| compound | case | theory | remark | bulk-normalized out-of-plane polarization at the film's midplane [%] |
|---|---|---|---|---|
| wurtzite-phase Al₀.₆₇Sc₀.₃₃N(0001) layer between two platinum (111) contacts held at the same potential | 8 cation planes thick, ordered alloy with zigzag chains of the rarer cation, fcc Pt strained to fit the film, abrupt single-domain model, with Si in place of all the outermost cations at its top interface, polarized toward the top interface | r2SCAN+rVV10 | not checked against measurements; an electrode reconstructed | 102 |